Formula, Symmetry, Theory, Result
triclinic C20H16Cu2N4O21V8, P-1, HSE06, sizes of the largest moments within atomic spheres (Cu) 0.73 μB; sizes of the largest moments within atomic spheres (V) 0.64 μB
PrCuGe2, Cmcm, r²SCAN, unscreened plasma energy of free electrons 3.62 eV; least unscreened plasma energy over polarisations 2.75 eV; lowest plasmon 15.01 eV; plasmonic quality −ε1/ε2 at 633 nm 0.16; sunlight absorbed by an opaque piece 40 %; daylight through a 10 nm film 22 %
K3Ra2AmO6, C2/m, r²SCAN, mean Bader basin volume (K) 20.9 Å³; mean Bader basin volume (Ra) 28.9 Å³; mean Bader basin volume (Am) 15.0 Å³; mean Bader basin volume (O) 17.4 Å³
monoclinic SrAu4Sn, C2/m, r²SCAN, unscreened plasma energy of free electrons 3.79 eV; least unscreened plasma energy over polarisations 3.71 eV; lowest plasmon 10.03 eV; plasmonic quality −ε1/ε2 at 633 nm 0.68; sunlight absorbed by an opaque piece 33 %; daylight through a 10 nm film 31 %